RbN4Br [I4/mmm] by r2SCAN+rVV10 → ρ_calc 2.42 g/cm^3, signed distance to the hull of all other phases (positive above) 59 meV per atom, E_coh 4.22 eV per atom